First-principles data

r2SCAN gives rhombohedral ordered Hf0.5Ti0.5O2 (space group #166) a m_e* of 1.14 m₀.